DFT results

formula, symmetry, theory, result
InAuY2, "Fm-3m, no. 225", DFT (PBE), mass per unit volume 8.03 g/cm^3; formation energy ΔEcp relative to the most competing phases 52 meV/atom; cohesive energy of the solid 4.09 eV atom⁻¹; D(EF) 0.65 per eV per atom
MnTlO3, "Pnma, no. 62", r2SCAN+U, formation energy -1.42 eV atom⁻¹
Ga2BaSe4, "I-4, no. 82", hybrid DFT (HSE06), calculated direct band gap 3.05 eV
Sc2Rh5AgB2, P4/mmm, DFT (r2SCAN), magnetic moment 0.00 Bohr magnetons per atom
GeP2, "Pbam, no. 55", DFT (r2SCAN), magnetic moment 0.00 Bohr magnetons per atom
CsCuO2, Cmcm, r2SCAN+U, formation energy -1.22 eV atom⁻¹
Ga4SeS5, "P1, no. 1", hybrid DFT (HSE06), calculated energy band gap 2.69 eV
Na4CuMn5O10, C2/m, DFT (r2SCAN), largest local moment 3.30 μB; net magnetization 0.00 T; energy of the lowest non-ferromagnetic order relative to the ferromagnetic state -69 meV per magnetic atom